[band alignment in G0W0 (on r2SCAN's bands)] CsCl-type BaTe, (211) surface plane (remark: about 0.3 eV less on a face of like energy): IP (G0W0, most stable surface) = 4.76 eV, depth of the G0W0 conduction band minimum below the vacuum level at the most stable surface = 2.82 eV; vs experiment: BaTe (cubic, Fm-3m): ionisation energy = 4.8 eV (298 K, photoelectric threshold), electron affinity = 1.43 eV (298 K)
[DFT (r2SCAN)] Mg₆Ti₉N₁₆ (magnesium titanium nitride) (space group P2/m): formation energy from the elements = -1.6 eV/atom